Computed values

crystal  symmetry  theory  remark  energy of formation [eV per atom]
MgAgS2O6  C2/m  rMS-RPBEl  -  -1.19
Ca2Au3Si  R-3m  DFT-PBEsol  -  -0.62
ordered VSe0.75S1.25  #8  r2SCAN+D3(BJ)-ATM  -  -1.00
ordered GaMo0.5W0.5O4F  #115  DFT-r2SCAN  -  -2.27
Gd3C  #71  PET-OMat-S (machine-learned potential)  -  -0.15
SbAs3O2S4  #8  rVV10  -  -0.52
Li2PbSe3  #44  DFT (LDA)  -  -0.66
MnNiCu2  #139  RPA@PBEsol  doubtful: it includes the strain energy of another functional's geometry  -0.06
PdCl3F  #8  DFT-PBEsol  -  -0.54
Pd2AgAs  #225  MACE-MPA-0 (machine-learned potential)  -  -0.15
VTa2NbC4  #47  DFT-HSE06  doubtful: it includes the strain energy of another functional's geometry  -0.65
ordered Si0.125Ge0.875  #156  DFT-HSE06  doubtful: it includes the strain energy of another functional's geometry  0.01